Crystal, Space group, System, Theory, Calculated smallest direct gap [eV]
ZnSiS3, "Cc, no. 9", under uniaxial strain of -1.5% in the [001] direction, PBE0@PBE, 4.240
In3GaS4, -, "two-dimensional crystal, strained +1% along both in-plane axes", PBE+D3, 2.035
AlTaO4, I-4m2, -3% biaxial strain in the (001) plane, PBE0@PBE, 4.918
YSc2GaN4, "P4/mmm, no. 123", -, r2SCAN0, 2.370